Simulation summary

DFT-r2SCAN gives Mg3Pd4Ga2 (space group P-3m1, trigonal) (+1.2% (0001) biaxial strain) a density of states N(E) averaged over approximately E_F ± 0.2 eV of 0.342 states/eV per atom and a half-trace of the in-plane stress tensor (compression negative) of 2.640 GPa. DFT-r2SCAN predicts that Cu3Se2 (space group R32, rhombohedral) (at the lattice parameters of Pd3Se2) has a density of states N(E) averaged over approximately E_F ± 0.2 eV of 1.004 states/eV per atom, an isotropic shear modulus μ (Hill approximation) of 9.10 GPa, a Young's modulus (Voigt–Reuss–Hill average) of 25.33 GPa, an elastic stiffness constant C11 of 63.89 GPa, an elastic stiffness constant C12 of 24.94 GPa and an elastic stiffness constant C13 of 35.63 GPa.